Simulation summary

In the lab, NiTiO3 (hexagonal, R-3) shows a density of 5 g/cm³ (298 K). When LiNbO3-type nickel(II) titanate is calculated with r2SCAN+U, the ρ is 5.08 g/cc and the energy relative to the most stable decomposition products is 10 meV/atom.
When KInSb4 [Pnma] is calculated with HSEsol, the calculated smallest valence-to-conduction band separation at the same k-point is 0.70 eV, the calculated band gap with SOC is 0.57 eV, the ρ is 5.16 g/cc and the energy relative to the most stable decomposition products is 0 meV/atom.
We ran hybrid DFT (HSE06) on ScSbS3 [R3m] and found that its calculated smallest valence-to-conduction band separation at the same k-point is 1.70 eV.
We ran r2SCAN, from the elastic constants on zircon-type NbBO4 and found that its longitudinal elastic wave velocity of the polycrystalline aggregate is 9.68 km s⁻¹, its S-wave velocity VS of the polycrystalline aggregate is 5.49 km s⁻¹ and its Debye temperature (TD) derived from the elastic tensor is 868 K.
When the (111) Ru2ZrY4N surface [C2/c] is calculated with DFT (r2SCAN), the surface energy σ is 1.4 J/m^2.
When the (100) surface of SrCuO3 [Pm-3m] is calculated with DFT (r2SCAN), the vacuum work function is 5.8 eV.
When Ba5O3Se2 [Immm] is calculated with r2SCAN+rVV10, the calculated band gap is 2.1 eV.
We ran DFT (r2SCAN) on AlTbB4 [P6/mmm] and found that its electrical resistivity due to phonon scattering at room temperature in the direction of highest conductivity, calculated with r²SCAN is 13.14 μΩ·cm.
When the (11-20) face of AgInS2 (silver indium sulfide) [R-3m] is calculated with DFT (r2SCAN), the ionization potential is 5.5 eV.
When the (110) surface of SiAs12O20 [I-4] is calculated with DFT (r2SCAN), the surface energy σ is 0.5 J/m^2.
We ran DFT (r2SCAN) on ErSiS [P3m1] and found that its ρ is 6.21 g/cc, its energy relative to the most stable decomposition products is 106 meV/atom and its Fermi-level density of states is 0.30 per eV per atom.
We ran DFT (r2SCAN) on Al2ScLuO6 [P21/m] and found that its calculated band gap is 5.4 eV.
When RbTe2O6 [C2/m] is calculated with DD-r2SCANH with spin-orbit coupling, the calculated band gap is 3.1 eV.
When MgZnS2 [P-4m2] (temperature: 300) is calculated with r2SCAN+rVV10, the highest principal lattice thermal conductivity (LTC) at room temperature from an r2SCAN phonon BTE calculation is 19.04 W/mK, the Tr(κL)/3 of the isotopically pure material at room temperature (BTE, r2SCAN functional) is 18.76 W/mK, the four-phonon scattering rate of heat-carrying phonons normalized to their total rate at room temperature (Boltzmann equation, r2SCAN functional) is 9.7 %, the phonon mean free path at which the normalized cumulative κL reaches 0.5 (BTE with r2SCAN, T = 300 K) is 106.2 nm, the r2SCAN-BTE κl ∥ a at room temperature is 19.04 W/mK and the lattice thermal cond. κ_latt ∥ b (T = 300 K, r2SCAN, Boltzmann eq.) is 19.04 W/mK.
We ran DFT (r2SCAN) on AgAlGe2As4 [I-4] and found that its ρ is 5.13 g/cc, its energy relative to the most stable decomposition products is 64 meV/atom and its E_coh is 3.34 eV per atom.
When ScCdCuTl2Te4 [C2/m] is calculated with DFT (r2SCAN), the ρ is 6.87 g/cc, the energy relative to the most stable decomposition products is 18 meV/atom and the E_coh is 3.14 eV per atom.
When MnCdMg14O16 [P4/mmm] is calculated with harmonic phonons (r2SCAN+U, with PBEsol+U's Born charges), the lowest optical phonon frequency at Γ from r2SCAN+U (negative if imaginary) is 124 1/cm, the ⟨ωph⟩ (r2SCAN+U) is 372 1/cm, the E_ZPE (r²SCAN+U) is 69.1 meV/atom and the maximum phonon frequency (r2SCAN+U) is 709 1/cm.
We ran rev-vdW-DF2 on BiAsSe2S [R3m] and found that its ρ is 6.30 g/cc and its energy relative to the most stable decomposition products is 32 meV/atom.
When GeW18O38 [P3] (temperature: 300, grain: 50) is calculated with Boltzmann equation in r2SCAN+U, the κL,max/κL,min at room temperature from the r²SCAN+U phonon BTE is 1.02, the average phonon linewidth-to-frequency ratio at room temperature from the Boltzmann transport equation with r2SCAN+U is 0.58 %, the κC/(κP + κC) at room temperature (r2SCAN+U phonon BTE) is 3.88 % and the mean phonon thermal conductivity κph at room temperature and 50 nm grain size calculated using r2SCAN with a Hubbard U correction is 4.2 W/mK.
We ran r2SCAN+rVV10 on Ge3SiS8 [P-42m] and found that its shear modulus μ is 20 GPa and its tensile modulus is 50 GPa.
When Sn3Bi2Te6 [C2/m] is calculated with r2SCAN+rVV10, the atomic volume is 34 A^3/atom.
When Sn7CeO16 [P-421m] (temperature: 300) is calculated with Boltzmann equation in PET-OMat, on a structure that the potential relaxed and DFT didn't, the proportion of lattice thermal conductivity due to interband phonon tunnelling at room temperature (Boltzmann transport, machine-learned interatomic potential) is 11.65 %, the τ_4ph⁻¹/τ_tot⁻¹ for heat-carrying phonons at room temperature (machine-learned potential, Boltzmann equation) is 5.0 %, the mean free path above which phonons carry half of the heat at room temperature (Boltzmann transport, machine-learned potential) is 22.7 nm, the BTE-calculated a-axis lattice thermal conductivity κL at room temperature using a machine learning potential (MLP) is 8.55 W/mK, the b-axis lattice thermal conductivity at room temperature (machine-learned interatomic potential, phonon BTE) is 8.55 W/mK and the c-axis lattice thermal conductivity at room temperature from the Boltzmann transport equation with a machine-learned potential is 7.82 W/mK.
When the (0001) Mo3HgSe6 surface [P-6m2] is calculated with r2SCAN+rVV10, the surface energy σ is 0.2 J/m^2.
We ran DFT (r2SCAN) on the (101) Al2CuRe surface [P4/mmm] and found that its surface energy σ is 2.0 J/m^2.